{"compound": "hexagonal VSeS", "space_group": "P6_3mc", "method": "r²SCAN+rVV10", "theoretical density [g/cm³]": 4.69, "E_compound − E_competing phases [meV atom⁻¹]": 36, "cohesive energy [eV/atom]": 4.52}
{"compound": "tetragonal cesium magnesium bromide (Cs2MgBr4)", "space_group": "I4/mmm", "method": "r²SCAN+rVV10", "theoretical density [g/cm³]": 4.03, "E_compound − E_competing phases [meV atom⁻¹]": 14, "cohesive energy [eV/atom]": 3.27}